Computed values

a mean-field microkinetic model on RPBE//rev-vdW-DF2 (worse than guessing on published processes) predicts that thermal ALD of Mo on Mo(110) using MoCl5 and HCHO (doses: 10 Pa for 2 s then 100 Pa for 10 s, with 5 s purges) (remark: this model missed its lab check; saturation is unsure, as dense layers rebuild the surface; no growth of Mo, with solid MoCl2 favoured; that may be false, as this functional puts deposition too far uphill) has a net Mo growth per cycle (100 °C) of 0.00 atoms/nm², a net Mo growth per cycle (200 °C) of 0.00 atoms/nm² and a net Mo growth per cycle (300 °C) of 0.00 atoms/nm².